{"compound": "NiAl", "space_group": "Pm-3m", "system": "free-standing 1.49 nm diameter [111] nanowire, 74 atoms per repeat, as Al37Ni37", "method": "r²SCAN", "g(EF), electronic density of states per atom at the Fermi level [states/(eV atom)]": 0.572}